Calculated properties

Calculations on calcium metaplumbate (C2/m, #12) with PBEsol yield a formation enthalpy of -1.77 eV atom⁻¹.